Crystal	Space group	System	Theory	Remark	Surface energy [J/m²]
Er2RhSi3	Fmmm	(111)-oriented surface	r2SCAN+rVV10	-	1.5
HfTa2Ir2CuInSn2	Imm2	(051)-oriented surface	r2SCAN	may be polar	2.0
CdIn2GeP4	I-42m	(102)-oriented surface	r2SCAN+rVV10	-	0.9
BeTe	P6_3mc	(11-20)-oriented surface	r2SCAN	-	0.4
Ti3Bi	I4/mmm	(112) surface	PBEsol	-	1.2
Sc2Os	Fd-3m	(111)-oriented surface	r2SCAN	-	1.4
Tl3ZnCl5	I4/mcm	(001)-oriented surface	r2SCAN+rVV10	-	0.3
NaSrAs	P-62m	(11-21)-oriented surface	r2SCAN	may be polar	0.7
AgCoSbTe3	P21	(101) surface, no spin	r2SCAN+rVV10	-	0.6
Sb3AsS4Br3Cl	P1	(20-1)-oriented surface	r2SCAN	-	0.1
Hf6C5	C2/m	(131) surface	r2SCAN	-	2.0
Zr2Be17	R-3m	(10-11)-oriented surface	r2SCAN+rVV10	-	2.9
ZrWMn	Imma	(211)-oriented surface	r2SCAN	-	2.6
UTaC2	Pnma	(011)-oriented surface	r2SCAN	-	2.5
LaNi2Ir3	P6/mmm	(11-21)-oriented surface, no spin	r2SCAN	-	2.1
CdZn3Te4	P-43m	(110) surface	r2SCAN+rVV10	-	0.4